Ca2CdPSb in Cmc21; DFT (PBEsol); formation energy -0.9 eV/atom